Calculated properties

We ran r2SCAN on Ta substituting for Ti in 1T-TiTe2 (P-3m1) (1 in 9) and found that its average DOS within approximately ±0.4 eV of the Fermi level is 0.479 states/eV per atom.
When a neutral In vacancy (site 1 of 3) in Ba2Zn3In4Sn (P-4m2) (30-atom cell) is calculated with PBEsol, the average DOS within approximately ±0.4 eV of the Fermi level is 0.397 states/eV per atom.
When neutral V$_{\mathrm{Si}}$ (7-fold site) in ZrCo$_{3}$Si$_{2}$ (C2/m, no. 12) (calculated in a cell of 36 atoms) is calculated with r²SCAN+rVV10 (remark: doubtful: the cells may be in different spin or electronic states, so their differences needn't come from the stated change), the average DOS within approximately ±0.4 eV of the Fermi level is 0.648 states/eV per atom.
When a neutral La vacancy in LaPtAs (P63/mmc) (24-atom cell) is calculated with optB88-vdW, the average DOS within approximately ±0.4 eV of the Fermi level is 0.445 states/eV per atom.
When W$_{7}$Mo (R-3m, no. 166) is calculated with MS0, the average DOS within approximately ±0.4 eV of the Fermi level is 0.473 states/eV per atom.
We ran HSE06 on a neutral Ni vacancy (12-fold site) in ZrNi5As (P4/mmm) (28-atom cell) and found that its average DOS within approximately ±0.4 eV of the Fermi level is 0.315 states/eV per atom.
When neutral v$_{\mathrm{V}}$ (next to 2 Rh and 6 V) in V$_{8}$Rh (I4/mmm, no. 139) (calculated in a cell of 27 atoms) is calculated with r2SCAN, the average DOS within approximately ±0.4 eV of the Fermi level is 1.182 states/eV per atom.
When Nb$_{2}$TaMo$_{6}$ (C2/m, no. 12) is calculated with HISS, the average DOS within approximately ±0.4 eV of the Fermi level is 0.413 states/eV per atom.
When Ge$_{3}$C$_{2}$ (Imm2, no. 44) is calculated with HSE03, the average DOS within approximately ±0.4 eV of the Fermi level is 0.040 states/eV per atom.
We ran r²SCAN+rVV10 on V$_{3}$Cr$_{4}$ (R3m, no. 160) and found that its average DOS within approximately ±0.4 eV of the Fermi level is 0.809 states/eV per atom.
We ran BLYP on D022 vanadium trialuminide (I4/mmm, no. 139) and found that its average DOS within approximately ±0.4 eV of the Fermi level is 0.286 states/eV per atom.
We ran PBEsol on Sn$_{\mathrm{Si}}$ (site 2 of 3) in CoSi$_{4}$ (P3$_{1}$21, no. 152) (1-in-24 replacement) and found that its average DOS within approximately ±0.4 eV of the Fermi level is 0.240 states/eV per atom.